Simulation summary

- monoclinic HfO2 in P21/c, tellurium incorporated on the oxygen sublattice (TeO), charge +1, spin 1/2, on the O site with 3 Hf at a mean 2.08 Å, about C1 symmetry, nucleus: O with 3 Hf at 2.05 to 2.16 Å, 3.18 Å from the atom with the most spin: DD-PBE0 on HSE06 geometries (remark: this charge is never the stable one) isotropic ¹⁷O hyperfine coupling a -9.03 MHz, axial ¹⁷O hyperfine coupling b (A∥ = a + 2b) -3.42 MHz, quadrupole coupling eQVzz/h of ¹⁷O -0.93 MHz, net spin on the atom (in its Voronoi cell) 0.033 electrons
- monoclinic ZrO2 in P21/c, osmium incorporated on the zirconium sublattice (OsZr), charge +1, spin 3/2, about C1 symmetry, nucleus: O with 1 Os at 1.90 Å and 2 Zr at 2.12 to 2.23 Å, 1.9 Å from the atom with the most spin: r²SCAN on HSE06 geometries (remark: in a test radical the isotropic part was over 25% off the all-electron value) isotropic ¹⁷O hyperfine coupling a -9.42 MHz, axial ¹⁷O hyperfine coupling b (A∥ = a + 2b) 5.10 MHz